First-principles data

GGA-PBEsol predicts that FeSeS (Pmn21) (+2.4% biaxial strain in the (100) plane) has a longest distance from S to its first shell of neighbours of 2.470 Å and a strain normal to the (100) plane of -1.307 %.